DFT results

DD-r2SCAN gives Ti replacing Hf in monoclinic HfO2 (total magnetization (μB): 1 for q = +1, 0 for q = 0) (remark: from an extrapolated curve; such values missed their lab check) a ΔE_rel at q = +1, initial geometry q = 0 of 1.29 eV and a S (q = +1, from the q = 0 geometry) of 36.